DFT results

r2SCAN+rVV10 run on Sb_3 cluster on TiN(111) with F at 100% of the next-layer N sites, without surface reaction (remark: this method missed its lab check; an idealized termination) finished: energy change on going from the flat-lying to the heaped or upright form = 0.05 eV
PBEsol on r2SCAN+rVV10 geometries run on unsupported (100) nanosheet comprising 6 cationic layers of antipolar Pbca-ZrO₂, hkl for a 10.1 × 5.3 × 5.1 Å cell, ε_biax = -1.5%, bare (remark: not checked against measurements; it may have no barrier to the lower form; only metastable) finished: surface energy per unit area (mean of both faces, relative to the equally strained crystal) = 1.81 J m-2, energy relative to the unstrained bulk monoclinic (P21/c) phase = 542.1 meV per cation, magnitude of the vacuum-level offset between the two faces = 0.00 eV
hybrid DFT (HSE06) run on 4H-SiC, vanadium incorporated on the Si sublattice adjacent to a C antisite on the Si site, 4H polytype, charge 0, spin 1/2, on the quasi-cubic site of Si and the quasi-cubic site of Si, about C1 symmetry, nucleus: V with 4 C at 1.96 to 1.99 Å, part of the defect and with the most spin (remark: not checked against measurements) finished: ⁵¹V quadrupolar coupling constant = 4.77 MHz, electric field gradient asymmetry parameter = 0.62
harmonic transition-state theory on r2SCAN+rVV10//rev-vdW-DF2 run on the reaction CH3CH(CH3)OH* → CH3CH(CH3)O* + H* on Ru(0001) precovered with 2.0 CH2CHCHCH2 per nm², 1.02 nm² cell (remark: the same calculation in rev-vdW-DF2 missed its lab check on clean surfaces' barriers; may be too fast, as any rise to the separated fragments isn't counted) finished: log10 k_fwd (s⁻¹) at 200 °C = 9.0, log10 k_fwd (s⁻¹) at 300 °C = 9.7, log10 k_fwd (s⁻¹) at 400 °C = 10.2
r2SCAN+rVV10 on rescaled r2SCAN geometries run on cubic Mo₃Al intermetallic (No. 223), one Ar atom captured by the Mo monovacancy (remark: not checked against measurements) finished: log10 of the vacancy concentration per host atom required to trap 50% of the Ar at 100 °C = -92.4, log10 of the vacancy concentration per host atom required to trap 50% of the Ar at 400 °C = -51.7, log10 of the vacancy concentration per host atom required to trap 50% of the Ar at 800 °C = -32.9
HISS run on c-Si, Al_Si-Al_Si, net magnetization 1 μB (q = -1), 0 μB (q = -2) (remark: the pair isn't bound at some charges; such values missed their lab check) finished: ΔE_rel at q = -1, initial geometry q = -2 = 0.21 eV, Huang–Rhys factor S for relaxation in charge state -1 from the geometry of charge state -2 = 7.0, effective vibrational quantum ħΩ at charge -1 along the generalized coordinate Q between charge states -1 and -2 = 31 meV, ΔE_rel at q = -2, initial geometry q = -1 = 0.22 eV, Huang–Rhys factor S for relaxation in charge state -2 from the geometry of charge state -1 = 6.3, effective vibrational quantum ħΩ at charge -2 along the generalized coordinate Q between charge states -1 and -2 = 35 meV
rev-vdW-DF2 run on IrH(PF₃)₄ on Ir(111) with 5.6 preadsorbed NH per nm², A = 1.61 nm² (remark: the layer has a lower arrangement that the search missed; the search may have missed a lower arrangement of the layer) finished: q_Bader(ads) = -0.10 e, ΔΦ_ads = 0.13 eV, highest harmonic vibrational frequency of the adsorbate = 1940 1/cm
RPBE run on diffusion of the pair of substitutional S and a vacancy on Si sites along the Σ5 (310)[001] symmetric tilt grain boundary in fluorite NiSi2 (remark: not checked against measurements) finished: segregation energy relative to the same defect in bulk NiSi₂ (negative = favourable) = -0.96 eV
r2SCAN on HSE06 geometries run on β-Ga2O3 (C2/m), Ir on Ga's site, charge +2, spin 1, on the Ga site with 6 O at a mean 2.00 Å, about Cs symmetry, nucleus: Ga with 6 O at 1.90 to 2.21 Å, 3.17 Å from the atom with the most spin, mean of 2 alike finished: CQ(⁶⁹Ga) = 13.6 MHz, spin density integrated over the atom's Voronoi cell = 0.006 electrons
r2SCAN+rVV10 run on GaN(101̄0) passivated with a single NH₂ on every outermost Ga and a single H on every outermost N, etch step *Ga + *NH2 + HF(g) → *Ga-F + NH3(g) (HF turning NH2 into NH3; once the site has reacted with 1 HF), in-plane cell area of 0.99 nm² (remark: the saddle covers only a later part of the step; the saddle may be that of another motion) finished: Ga-F distance at the transition state (a bond that the reaction forms) = 5.36 Å, N-H distance at the transition state (a bond that the reaction forms) = 1.48 Å, fluorine–hydrogen separation in the transition state for the bond that breaks = 1.02 Å, transition-state N-Ga bond length, shorter of the two bonds broken = 2.05 Å, N···Ga distance in the TS, longer of the two bonds that break = 3.80 Å
r2SCAN on HSE06 geometries run on zircon (ZrSiO₄), V_Zr-P_Si, charge 0, spin 1/2, about C1 symmetry, nucleus: Zr with 8 O at 2.12 to 2.28 Å, 4.22 Å from the atom with the most spin (remark: this charge is never the stable one; the isotropic part lacks core polarization; in a test radical the isotropic part was over 25% off the all-electron value) finished: ⁹¹Zr dipolar hyperfine term T (A∥ = a_iso + 2T) = -0.18 MHz
rev-vdW-DF2//r2SCAN+rVV10 run on CuCl(110), ligand transfer Cl* + Ga(CH3)3 → CH3* + GaCl(CH3)2, which hands CH3 to a top Cu atom (originally bonded to 3 Cl), 1.60 nm² cell (remark: r2SCAN+rVV10 missed its lab check on barriers; a higher saddle may lie on the way; a lower path may exist; other bonds change too; the product has a lower form; the whole slab distorted, so it may not be the real surface) finished: overall activation energy with desorption included, taken as the largest climb from any state to a later one = 1.20 eV